Calculated properties

Crystal	Case	Theory	Remark	Result
interstitial hydrogen close to the interface of o-HfO2(100) with amorphous SiO2	z = 1.8 Å into a-SiO2 (z = 0 at interface 1), nearest bonded atoms 1 O at q = +1 and 1 Si at q = -1	TASK	one site in one model; shallow levels aren't counted	stable charge q for E_F at the VBM of orthorhombic HfO2 1 e; stable charge state with the Fermi level at the CBM of orthorhombic HfO2 -1 e
amorphous InGaZnO4 with a low mass density of 5.24 g cm⁻³	O atom (bonded to 2 Ga and 2 Zn; 2.49 Å from the defect) at an O vacancy (charge 0; the missing O was bonded to 2 Ga and 1 Zn; nearest metals Ga at 1.3 Å, Ga at 1.5 Å, Zn at 3.1 Å, Ga at 3.9 Å and In at 3.9 Å)	r²SCAN	not checked against measurements; a learned potential made the glass; with the core hole its sign may differ	O 1s binding energy shift without final-state effects, relative to the O average in the defect-free film 0.36 eV; ΔE_B(O 1s, initial state) with respect to the same site in the defect-free cell 0.01 eV